Computed values

Q: What does HSE06 give for delafossite CuInO₂?
A: The calculated lowest direct band-gap energy E_dir is 2.410 eV.

Task: estimate the PBEsol result for MoO₁₂TeW₂ [Pmmm].
Answer: calculated density 5.944 g/cm³, average nearest-neighbor distance ⟨dNN⟩ 1.895 Å, cell length a 3.798 Å, unit-cell parameter b 7.588 Å, lattice constant c 7.593 Å and mean interatomic distance between tungsten and its 6 nearest neighbouring atoms 1.899 Å

Task: estimate the PBE result for PdNiSi2 [P21] (remark: doubtful: it includes the strain energy of another functional's geometry).
Answer: heat of formation -0.3 eV/atom

Task: estimate the PBE result for the (110) surface of KNaAu2 [P4/mmm] (5.3 Å film).
Answer: average nearest-neighbor distance ⟨dNN⟩ 3.056 Å, z_max − z_min of the slab's atomic positions 3.010 Å and closest atom–atom distance 2.938 Å

Task: estimate the HSE06+D3(BJ)-ATM result for the (10-10) surface plane of AlN (slab thickness = 16.2 Å).
Answer: calculated lowest direct band-gap energy E_dir 4.093 eV
Experimentally, bulk AlN (wurtzite, P63mc) has a band gap of 6.23 eV (direct).

Task: estimate the PBE result for a neutral Sn vacancy (V_{Sn}) in ordered Sn₀.₁₂₅Si₀.₈₇₅ [P-43m] (Si-rich limit, 32-atom supercell).
Answer: defect formation energy 3.8 eV

Q: What does PBEsol give for O₄SiZr [F-43m]?
A: The heat of formation is -3.1 eV/atom.
In the lab, O4SiZr (zircon, I41/amd) shows a formation enthalpy of -3.5092 eV/atom (298 K).

Task: estimate the PBE result for the (010) surface plane of AlBN₂ [Cm] (slab thickness = 6.7 Å).
Answer: E_vac − E_CBM 3.1 eV

Task: estimate the PBE result for ordered Si₀.₇₅Ge₀.₂₅PBr [C2] (remark: doubtful: it includes the strain energy of another functional's geometry).
Answer: heat of formation 0.0 eV/atom

Task: estimate the PBEsol result for the (100) surface plane of GePbSSe [Pmn2₁] (slab thickness = 4.1 Å).
Answer: calculated Eg 1.1 eV

Task: estimate the PBE result for substitutional N on the O site (N_{O}) (site 3 of 8) in O₈Ti₃V [Pm] (on 1 of 16 sublattice sites).
Answer: total magnetization of the cell 1.001 μ_B and highest spin magnetic moment among all atomic sites 0.801 μ_B

Task: estimate the HSE06@PBE result for the (100) surface of PbSiO4 [Pmn21] (6.0 Å film).
Answer: calculated Eg 1.8 eV

Q: What does PBEsol give for ordered K₀.₅Li₀.₅NbO₃ [R3] (remark: doubtful)?
A: The lattice constant c is 13.95 Å.

Q: What does PBE+D3(BJ) give for a sheet of BaSnF4 [P4/nmm] (2 layers)?
A: The average nearest-neighbor distance ⟨dNN⟩ is 2.343 Å and the thickness excluding van der Waals radii is 19.16 Å.

Task: estimate the PBE result for the (100) surface of PtNiAl2 [Pmn21] (4.1 Å film).
Answer: E_surf 1.6 J m-2

Q: What does PET-OMat-S (machine-learned potential) give for the (001) surface plane of KNaTe [Pnma] (slab thickness = 18.7 Å)?
A: The E_surf is 0.3 J m-2.

Q: What does PBE give for the (001) surface plane of Ag₂Sc [I4/mmm] (slab thickness = 9.0 Å)?
A: The E_surf is 1.3 J m-2.

Q: What does HSE06 give for the (11-20) surface plane of BiSb [R3m] (slab thickness = 6.7 Å) (remark: doubtful: the step to a band edge, which was taken from another method's bands, may not hold here)?
A: The calculated lowest direct band-gap energy E_dir is 0.587 eV.

Q: What does r²SCAN+rVV10 give for a two-dimensional crystal of S₄Se₂Zr₃ [P-1] (N = 2 layers)?
A: The E_vac − E_CBM is 5.3 eV.

Q: What does rSCAN give for B₄Cr [Immm]?
A: The average DOS within approximately ±0.4 eV of the Fermi level is 0.121 states/eV per atom.

Task: estimate the PBEsol result for a neutral C vacancy (V_{C}) (site 3 of 3) in C₅Ti₈ [R-3m] (C-rich limit, 26-atom supercell).
Answer: defect formation energy 2.1 eV

Task: estimate the PET-MAD-S 1.6 (machine-learned potential) result for CdF₉K₃Mg₂ [P-3m1].
Answer: heat of formation -3.3 eV/atom

Task: estimate the SevenNet-0+D3(BJ) (machine-learned potential) result for InGaAl2O6 [Cm].
Answer: heat of formation -2.4 eV/atom

Q: What does PBE give for the (010) surface plane of C₃Ge₂Si [Cm] (slab thickness = 8.0 Å)?
A: The E_surf is 1.2 J m-2.